With HSE06, we obtain for the sodium mercury fluoride Na3Hg2F8 (space group C2/m, monoclinic) a calculated energy gap for one spin direction of 4.78 eV.

With HSE06, we obtain for the plutonium americium oxide PuAm6O12 (space group R-3, rhombohedral) a calculated energy gap for one spin direction of 5.34 eV.